Simulation summary

We ran PBEsol on RbKAg2Te2 in P-3m1 (remark: without LO-TO splitting) and found that its top zone-centre optical mode is 145 1/cm.
When ordered Hf0.5Zr2.5Rh2Cu in I4mm, no. 107 (+3% biaxial strain in the (110) plane) is calculated with r2SCAN, the lowest zone-centre optic mode frequency (negative when imaginary) is 25.75 1/cm.
We ran HSE06 on Ge2HfPt in P4/nmm, no. 129 and found that its formation energy per atom is -0.63 eV atom⁻¹.
When AgSSeY in R-3m, no. 166 is calculated with DD-r2SCANH, the computed smallest valence-to-conduction band gap at the same k-point is 2.811 eV.
We ran PBEsol on P4Sc3V in P3m1, no. 156 and found that its formation energy per atom is -1.27 eV atom⁻¹.
When ordered MgSn0.5Ge0.5N2 in I-4, no. 82 is calculated with PBEsol (remark: without LO-TO splitting), the top zone-centre optical mode is 692 1/cm.
We ran r2SCAN on Cu6TaTi2 in P6/mmm, no. 191 and found that its DOS within ~0.2 eV of EF is 0.464 states/eV per atom.
We ran LDA on C4Mn2MoSi in P3m1, no. 156 and found that its DOS within ~0.2 eV of EF is 0.561 states/eV per atom, its spin polarization P close to the Fermi level is -12.73 % and its maximum site-projected spin moment is 2.646 μ_B.